Calculated properties

| crystal | case | functional | remark | In 3d binding energy shift with respect to the corresponding site in the pristine bulk [eV] | In 3d core-level shift with respect to the site-averaged pristine bulk value [eV] | initial-state term of ΔE$_B$(In 3d) (defective minus perfect crystal, same site) [eV] | final-state relaxation contribution to the In 3d BE shift from the perfect-lattice value at the same site [eV] |
|---|---|---|---|---|---|---|---|
| bixbyite indium oxide | nitrogen–vacancy defect pair (N$_{O}$–v$_{O}$), charge +1, atom: In with 4 O at 2.08 to 2.24 Å and 1 N at 2.10 Å, 2.1 Å from the defect | r2SCAN ΔSCF | such values missed their lab check, which had only other elements | 0.33 | 0.34 | 0.52 | -0.19 |